Computed values

Calculations on a neutral native C interstitial in hexagonal NbMo<sub>2</sub>CN<sub>2</sub> in P-6m2, No. 187 (24-atom supercell, referenced to the pure elements) with PET-OMAD-S (machine-learned potential) yield a defect formation energy of 5.2 eV.
With r2SCAN+D3(BJ), we obtain for a sheet of tetragonal LaOI in P4/nmm, No. 129 (2-layer) an ionization potential of 6.8 eV.